tetragonal Ti2N in P4_2/mnm, tetragonal, Co diffusing by the vacancy mechanism, substituting for Ti, as a complex with a vacant Ti site; PBEsol on r2SCAN geometries (remark: the same calculation in r2SCAN missed its lab check); diffusion activation energy at constant vacancy concentration 1.80 eV
Mo2N in I41/amd, Ru migration by the vacancy mechanism, on Mo's site, paired with a vacancy of Mo; r²SCAN (remark: this method missed its lab check; the host's order may not be its lowest; the perfect host can distort, which makes this less sure; may not be converged with the cell's size; a lower path may be missing); diffusion activation energy at constant vacancy concentration 2.35 eV
cubic NiAl in Pm-3m, cubic, Zr diffusing by the vacancy mechanism, substituting for Al, as a complex with a vacant Al site; r²SCAN (remark: this method missed its lab check; an upper bound); diffusion activation energy at constant vacancy concentration 1.73 eV
tetragonal WSi2 in I4/mmm, tetragonal, Ta diffusing by the vacancy mechanism, substituting for W, as a complex with a vacant W site; PBEsol on r2SCAN geometries (remark: the same calculation in r2SCAN missed its lab check; may not be converged with the cell's size; a structure wasn't relaxed in its final electronic state; an upper bound); diffusion activation energy at constant vacancy concentration 6.95 eV
tetragonal Nb4N3 in I4/mmm, tetragonal, W diffusing by the vacancy mechanism, substituting for Nb, as a complex with a vacant Nb site; optB86b-vdW on r2SCAN geometries (remark: the same calculation in r2SCAN missed its lab check); diffusion activation energy at constant vacancy concentration 3.52 eV
trigonal Nb2N in P-31m, trigonal, Ag diffusing by the vacancy mechanism, substituting for Nb, as a complex with a vacant Nb site; r²SCAN (remark: this method missed its lab check); diffusion activation energy at constant vacancy concentration 3.04 eV
tetragonal MoSi2 in I4/mmm, tetragonal, W diffusing by the vacancy mechanism, substituting for Mo, as a complex with a vacant Mo site; RPBE on r2SCAN geometries (remark: the same calculation in r2SCAN missed its lab check; may not be converged with the cell's size; a structure wasn't relaxed in its final electronic state); diffusion activation energy at constant vacancy concentration 6.21 eV
cubic CoSi2 in Fm-3m, cubic, Cu diffusing by the vacancy mechanism, substituting for Si, as a complex with a vacant Si site; RPBE on r2SCAN geometries (remark: the same calculation in r2SCAN missed its lab check; a structure wasn't relaxed in its final electronic state); diffusion activation energy at constant vacancy concentration 1.16 eV
TiC in Fm-3m, Pt migration by the vacancy mechanism, on C's site, paired with a vacancy of C; r²SCAN (remark: this method missed its lab check); diffusion activation energy at constant vacancy concentration 2.59 eV
tetragonal TiAl3 in I4/mmm, tetragonal, Pt diffusing by the vacancy mechanism, substituting for Al, as a complex with a vacant Al site; PBEsol on r2SCAN geometries (remark: the same calculation in r2SCAN missed its lab check; an upper bound); diffusion activation energy at constant vacancy concentration 1.09 eV
cubic ZrN in Fm-3m, cubic, Ni diffusing by the vacancy mechanism, substituting for N, as a complex with a vacant N site; r²SCAN (remark: this method missed its lab check); diffusion activation energy at constant vacancy concentration 3.04 eV
RuTi in Pm-3m, Cu migration by the vacancy mechanism, on Ru's site, paired with a vacancy of Ru; optB86b-vdW on r2SCAN geometries (remark: the same calculation in r2SCAN missed its lab check; an upper bound); diffusion activation energy at constant vacancy concentration 3.83 eV
orthorhombic TiSi2 in Fddd, orthorhombic, Ru diffusing by the vacancy mechanism, substituting for Ti, as a complex with a vacant Ti site, axes ordered a < b < c; RPBE on r2SCAN geometries (remark: the same calculation in r2SCAN missed its lab check; an upper bound); diffusion activation energy at constant vacancy concentration 3.60 eV
trigonal W2C in P-31m, trigonal, Ru diffusing by the vacancy mechanism, substituting for W, as a complex with a vacant W site; RPBE on r2SCAN geometries (remark: the same calculation in r2SCAN missed its lab check); diffusion activation energy at constant vacancy concentration 2.57 eV
hexagonal TaN in P-6m2, hexagonal, Mo diffusing by the vacancy mechanism, substituting for Ta, as a complex with a vacant Ta site; r²SCAN (remark: this method missed its lab check); diffusion activation energy at constant vacancy concentration 3.46 eV
Al3Sc in Pm-3m, Ge migration by the vacancy mechanism, on Al's site, paired with a vacancy of Al; RPBE on r2SCAN geometries (remark: the same calculation in r2SCAN missed its lab check); diffusion activation energy at constant vacancy concentration 0.81 eV